Task: estimate the r²SCAN result for Li2In5 (space group C2/m, #12).
Answer: density 6.15 g/cm³, energy above competing phases 25 meV/atom, cohesive energy 2.37 eV/atom and states at Fermi level 0.31 per eV per atom